First-principles data

Compound  Space group  System  Method  Remark  Result
Ta5N6  P63/mcm  Bi migration by the interstitial mechanism  r2SCAN meta-GGA  -  Bader charge on Bi at the saddle point 1.51 e; Bi magnetic moment at the saddle point 0 μB; saddle-point relaxation volume 25.1 Å³; minimum Bi-N distance at the transition state 2.10 Å
bismuth oxyselenide  #139  anti-ThCr2Si2-type structure  r2SCAN meta-GGA  -  q_Bader(Bi), 4-fold O-coordinated site 1.76 e; q_Bader(O), site coordinated by 4 Bi + 4 O -1.23 e; Bader charge of Se (on the site beside 8 Bi and 8 O and 4 Se) -1.05 e
MoP  P-6m2  Bi migration by the vacancy mechanism, on Mo's site, paired with a vacancy of Mo  r2SCAN meta-GGA  a structure wasn't relaxed in its final electronic state  Bader charge on Bi at the saddle point 0.84 e; Bi magnetic moment at the saddle point 0.01 μB; saddle-point relaxation volume 21.7 Å³; minimum Bi-P distance at the transition state 2.63 Å; minimum Bi-Mo distance at the transition state 3.20 Å